DFT results

At the r2SCAN+rVV10 level, GaN(0001) with OH on three of every four top Ga atoms and H2O on the fourth, with adsorbed GeH4 (coverage 0.95 per nm², intact) (remark: the slab has an unscreened polarization field; the surface is metastable, as it has a lower form) shows a surface preparation energy (distortion to the adsorption geometry) of 0.00 eV, an adsorbate preparation energy of 0.00 eV, a ΔE_int of the deformed adsorbate and slab of -0.22 eV, a nonlocal dispersion contribution to the adsorption energy of -0.13 eV, a change in zero-point vibrational energy on adsorption of 0.03 eV and a maximum harmonic frequency of the adsorbate of 2176 cm-1.

At the r2SCAN+rVV10 level, MgCp2 adsorbed on hydroxylated α-Al2O3(0001), with 15.3 bridging OH per nm² (coverage 0.73 per nm², intact) (remark: partly dissociated, with a bond stretched by over 18%) shows a surface preparation energy (distortion to the adsorption geometry) of 1.12 eV, an adsorbate preparation energy of 3.11 eV and a ΔE_int of the deformed adsorbate and slab of -5.39 eV.

According to r2SCAN+rVV10, CH4 adsorbed on fluorinated MgO(111), with 13.1 bridging F per nm² (coverage 1.09 per nm², intact) has a surface preparation energy (distortion to the adsorption geometry) of 0.00 eV, an adsorbate preparation energy of 0.00 eV, a ΔE_int of the deformed adsorbate and slab of -0.10 eV, a nonlocal dispersion contribution to the adsorption energy of -0.08 eV, a change in zero-point vibrational energy on adsorption of 0.02 eV and a maximum harmonic frequency of the adsorbate of 3147 cm-1.

According to r2SCAN+rVV10, CoCp2 adsorbed on bare Mo(110) (coverage 0.89 per nm², intact) (remark: partly dissociated, with a bond stretched by over 18%) has a surface preparation energy (distortion to the adsorption geometry) of 0.59 eV, an adsorbate preparation energy of 7.06 eV and a ΔE_int of the deformed adsorbate and slab of -12.05 eV.